We ran r2SCAN+rVV10 on tetragonal (P42/nmc) HfO2:Sr with Sr at a cation-site fraction of 3.12% and compensating V_O at an O-site fraction of 1.56% (zero stress, one Hf31SrO63 special quasirandom structure (SQS)) (remark: the tetragonal cell is distorted, and is tetragonal only on average) and found that its effective coordination number of Sr is 7.6, its mean bond length of Sr is 2.525 Å, its effective coordination number of Hf is 6.6, its mean bond length of Hf is 2.130 Å, its effective coordination number of O is 3.3 and its mean bond length of O is 2.134 Å.

We ran HSE06 on r2SCAN geometries on an In atom (bonded to 5 O at 2.05 to 2.28 Å) in a-InGaZnO (In:Ga:Zn = 1:1:2) (defect-free, melt-quenched sample 5) (remark: such values missed their lab check, which had only other elements; a learned potential made the glass) and found that its quadrupole coupling C_Q of ¹¹⁵In is 318 MHz.

We ran r2SCAN on HSE06 geometries on Al on Si's site next to interstitial Cr in diamond cubic Si (space group Fd-3m) (charge +1, spin 2, about Cs symmetry, nucleus: Si with 3 Si at 2.34 to 2.39 Å, 1 Al at 2.47 Å and 1 Cr at 2.75 Å, 2.75 Å from the atom with the most spin) (remark: the isotropic part lacks core polarization) and found that its isotropic ²⁹Si hyperfine coupling a is -2.25 MHz and its axial ²⁹Si hyperfine coupling b (A∥ = a + 2b) is -2.44 MHz.

When potassium in an interstitial position in ZnO (zinc oxide) is calculated with DD-RSH-CAM + a hydrogenic model with r2SCAN's band mass (remark: a lower state may be missing; the host's gap may be too wide; this method missed its lab check), the transition level above valence band (+1/0) is 3.91 eV and the transition level below conduction band (+1/0) is 0.03 eV.

When the reaction Mg-O + H2O → Mg-OH + H-O of one molecule with one Mg-O bond in amorphous MgAl2O4 (at one 2.27 Å bond picked for a low transition state, with the attacked Mg bonded to 5 O, and the leaving O to 2 Al and 2 Mg at angles of 86°, 89° and 127° to the bond) is calculated with r2SCAN+rVV10 (remark: this method missed its lab check on reaction energies; a learned potential made the glass; other bonds change too; the search is unsure in glasses with a metal), the free energy of reaction (each gas at 1 bar, 25 °C) is 0.08 eV, the free energy of reaction (each gas at 1 bar, 400 °C) is 0.74 eV and the free energy of reaction (each gas at 1 bar, 900 °C) is 1.59 eV.

We ran PBEsol + non-self-consistent spin-orbit coupling on a freestanding 1.13 nm (111) film of Pt (space group Fm-3m, cubic) (5 ML, T = 300 K, I ∥ [10-1]) (remark: not checked against measurements) and found that its ballistic conductance per width is 22.9 G₀/nm, its ballistic conductance per cross-sectional area is 1.57 ×10¹⁵ S/m², its ratio to the bulk's ballistic conductance per area is 0.889 and its ratio to the bulk's conductivity (at the same constant relaxation time) is 0.725.

When the reaction CCHCHCHC* → CHCHCHC* + C* on Si-terminated ZrSi2(021) (axes c < a < b) is calculated with optB88-vdW//rev-vdW-DF2 (remark: not checked against measurements), the reaction energy (each species adsorbed separately) is -0.53 eV.

We ran r2SCAN on brittle cleavage on a (111) plane containing an interstitial hydrogen layer in Cu (space group Fm-3m, cubic) (H coverage of the plane 18.09 atoms nm⁻² or 1 per primitive 1×1 cell, no net cell charge, cleavage through a 2.06 Å interlayer gap) and found that its traction (at a rigid opening of 2.2 Å) is 1.90 GPa.